Simulation summary

HISS+SOC predicts that the (010) surface plane of InAlPSb (space group Cc) (8.5 Å thick film) has a calculated minimum direct band gap of 2.125 eV.
EV93 gives the (100) surface plane of YSeF (space group P4/nmm) (11.5 Å thick film) a calculated minimum direct band gap of 1.853 eV.
HISS predicts that InGaF6 (space group R-3) has a calculated minimum direct band gap of 8.354 eV and a harmonic average of the effective mass of holes over crystal directions of 2.700 m_0.
DFT (PBEsol) gives a (11-20)-oriented slab of BaCdOS (film thickness ~8 Å, plane indexed on the ordered lattice, Ca replacing the outermost Ba atoms) a calculated minimum direct band gap of 2.152 eV.
DFT-LDA predicts that the (11-20) surface plane of Rb2LiRhH6 (space group P-3m1) (5.9 Å thick film) has a calculated minimum direct band gap of 2.651 eV.
sX-LDA gives the (101) surface plane of Rb2PdBr4Cl2 (space group I4/mmm) (17.6 Å thick film) a calculated minimum direct band gap of 1.437 eV.
rVV10 gives an atomically thin sheet of HfZrSe3Te (space group C2/m) (3 layers thick) (remark: doubtful: the gap is so narrow that the bands may be crossed or inverted) a calculated minimum direct band gap of 0.091 eV.
DFT (PBEsol) gives the (100) surface of Li3ClI2 (space group Imm2) (4.3 Å film) a calculated minimum direct band gap of 4.852 eV.